DFT results

formula, system, theory, remark, result
amorphous Si3N4 with 4.3 NH2 and 4.3 NH per nm², "I atom (bonded to Si of the surface; accepting an H bond from N) of reacted HfI4 (split into HfI3 (on N) and I (on Si)), coverage 0.86 per nm²", PBEsol ΔSCF on r2SCAN+rVV10 geometries, "not checked against measurements; one small patch, and a learned potential made the glass; the surface is metastable, as it has a lower form; other products may be lower", core-level I 3d5/2 binding-energy shift (relative to I bonded to Hf in gaseous HfI4) -2.69 eV
pristine Ru(0001), "I atom (bonded to H, and to Ru of the surface) of intact adsorbed HI, 0.99 nm⁻² coverage", RPBE ΔSCF on r2SCAN+rVV10 geometries, "not checked against measurements; at best metastable, as a reacted form is lower", "core-level I 3d5/2 binding-energy shift (relative to I bonded to H in gaseous HI, after adding the adsorbate-free surface's work function) -2.02 eV"